Computed values

RPBE gives Bi lattice diffusion in face-centred cubic Rh (remark: the same calculation in r2SCAN missed its lab check) an activation energy including any defect formation of 2.94 eV. RPBE predicts that Cl lattice diffusion in face-centred cubic Ir (remark: the same calculation in r2SCAN missed its lab check) has an activation energy including any defect formation of 2.98 eV. RPBE gives oxygen migration along a Σ5 [001](310) symmetric tilt grain boundary of bcc-W (remark: the same calculation in r2SCAN missed its lab check) an activation energy including any defect formation (along [001]) of 0.79 eV, an activation energy including any defect formation (along [1-30]) of 1.31 eV, an activation energy in the easiest direction minus the bulk's of 0.59 eV and an activation energy in the easiest direction minus the bulk's, plus the segregation energy of -1.93 eV. DFT-PBEsol predicts that Ru diffusion along the coincidence interface of Cu(111) with Ti(0001) (matched at 4:3 surface cells, rotated by 30°, Ti strained by -0.6% and -0.6%) (remark: the same calculation in r2SCAN missed its lab check; an idealized interface; metastable, as the host can rebuild around the defect) has an activation energy including any defect formation (along [-101]) of 1.59 eV and an activation energy including any defect formation (along [1-21]) of 1.59 eV. DFT (r2SCAN) predicts that In diffusion along the coincidence interface of Cu(111) with Ru(0001) (matched at 13:12 surface cells, rotated by 16.1°, Ru strained by -2.7% and -2.7%) (remark: this method missed its lab check; an idealized interface) has an activation energy including any defect formation (along [-101]) of 1.47 eV, an activation energy including any defect formation (along [1-21]) of 1.47 eV, an activation energy in the easiest direction minus the bulk's of -0.22 eV and an activation energy in the easiest direction minus the bulk's, plus the segregation energy of -0.54 eV. DFT-PBEsol gives S diffusion along the (20-21)[1-210] symmetric tilt grain boundary in hcp Ru (remark: the same calculation in r2SCAN missed its lab check) an activation energy including any defect formation (along [1-210]) of 2.24 eV, an activation energy including any defect formation (along [10-1-4]) of 4.44 eV, an activation energy in the easiest direction minus the bulk's of -1.00 eV and an activation energy in the easiest direction minus the bulk's, plus the segregation energy of -2.59 eV. DFT (r2SCAN) predicts that N migration along the Σ5 (210)[001] symmetric tilt grain boundary in fcc Au (remark: this method missed its lab check) has an activation energy including any defect formation (along [001]) of 0.52 eV. DFT-PBEsol gives Zn diffusion in bulk Cu (remark: the same calculation in r2SCAN missed its lab check) an activation energy including any defect formation of 2.01 eV. DFT-PBEsol predicts that F diffusion along the Σ3 (112)[1-10] symmetric tilt grain boundary in fcc Al (remark: the same calculation in r2SCAN missed its lab check) has an activation energy including any defect formation (along [1-10]) of 0.18 eV, an activation energy including any defect formation (along [11-1]) of 0.64 eV, an activation energy in the easiest direction minus the bulk's of -0.46 eV and an activation energy in the easiest direction minus the bulk's, plus the segregation energy of -0.95 eV. DFT (r2SCAN) gives H diffusion along the Σ17 (530)[001] symmetric tilt grain boundary in bcc Mo (remark: this method missed its lab check) an activation energy including any defect formation (along [001]) of 0.30 eV, an activation energy including any defect formation (along [3-50]) of 0.72 eV, an activation energy in the easiest direction minus the bulk's of 0.13 eV and an activation energy in the easiest direction minus the bulk's, plus the segregation energy of -0.66 eV. RPBE predicts that Cu migration along the coincidence-lattice interface of Rh(111) with Si-terminated 3C-SiC(111) (near-coincidence 4:3 cell, rotated through 30°, SiC layer under 0.7% and 0.7% in-plane strain) (remark: the same calculation in r2SCAN missed its lab check; an idealized interface) has an activation energy including any defect formation (along [-101]) of 2.81 eV and an activation energy including any defect formation (along [1-21]) of 2.81 eV. DFT (r2SCAN) predicts that Zr diffusion along the Cu(111)/Ta-terminated WC-type TaN(0001) coincidence interface (near-coincidence 4:3 cell, rotated through 30°, TaN layer under -0.6% and -0.6% in-plane strain) (remark: this method missed its lab check; an idealized interface) has an activation energy including any defect formation (along [-101]) of 0.87 eV, an activation energy including any defect formation (along [1-21]) of 0.87 eV, an activation energy in the easiest direction minus the bulk's of -0.69 eV and an activation energy in the easiest direction minus the bulk's, plus the segregation energy of -0.95 eV.